the gas-phase protolysis NiCl2 + (CH3)2NNH2 → Ni(CH3N(CH3)NH)Cl + HCl by ωB97X-D3(BJ) (remark: a ground state's spin is unsure) -> Ni-N distance (new bond in the first product) 1.80 Å, Ni-N Mayer bond order (new bond in the first product) 1.27, Hirshfeld charge on the Ni in the first product 0.29 e
gas-phase ligand exchange Ni(Me-amd)2 + AlH3 → NiH(Me-amd) + AlH2(Me-amd), Me-amd: N,N'-dimethylacetamidinate by ωB97X-D3(BJ) -> Ni-N distance (reacting bond in the first reactant) 1.92 Å, Ni-N Mayer bond order (reacting bond in the first reactant) 1.21, Hirshfeld charge on the Ni in the first reactant 0.18 e, Al-H distance (reacting bond in the second reactant) 1.59 Å, Al-H Mayer bond order (reacting bond in the second reactant) 0.95, Hirshfeld charge on the Al in the second reactant 0.49 e